DFT results

P-3m1 BaMg2As2(0001) on Fd-3m Si(111) / r2SCAN+rVV10 with HSE06 band edges / valence band lineup (BaMg₂As₂ measured from Si) -0.162 eV / conduction band lineup (BaMg₂As₂ measured from Si) 0.296 eV
BaO(100)/GaP(100) / r2SCAN+rVV10 with HSE06 band edges / valence band lineup (BaO measured from GaP) -1.78 eV / conduction band lineup (BaO measured from GaP) -0.762 eV